First-principles data

Sr4Te3Se (space group P2/c), (010) surface, ending in Sr2TeSe over Sr2Te2, from the bulk band edges by HSE06 => ionization energy 4.75 eV
CaZnOS (space group P63mc), (10-10) surface, ending in half a plane of Zn2O2 over CaS, from the bulk band edges by r²SCAN => ionization energy 5.51 eV
ZnBeGe2N4 (space group I-4), (110) surface plane, N-terminated, with BeGe beneath, from the bulk band edges by r²SCAN => ionization energy 6.62 eV
weberite-type Gd3NbO7 (space group Cmcm), (001) surface plane, terminated by 2 O, with GdNb beneath, from the bulk band edges by HSE06 => ionization energy 5.89 eV